Formula; Case; Functional; Remark; Initial-state part of ΔEB(In 3d) w.r.t. the mean EB of interior sites in amorphous In2O3 with the defect absent [eV]; Screening contribution to the In 3d binding-energy shift with respect to the average inside the a-In2O3 without the defect [eV]
amorphous HfO2 on amorphous In2O3; "In atom (bonded to 4 O at 2.02 to 2.34 Å and 1 N at 2.17 Å; bonded to the added N; 2.2 Å into the amorphous In2O3 from the interface) at an O vacancy with 2 N in place of 2 O beside it (charge +3; spin moment 1 μB; 1.0 Å into the amorphous In2O3 from the interface) in a stack"; PBEsol ΔSCF on HSE06 geometries; "atoms' shifts narrowly missed their lab check; one small model of the interface; includes a wider rearrangement of the stack; an unsure alignment; atoms move off their sites; the defect has rebonded away from its first site"; 0.41; -0.32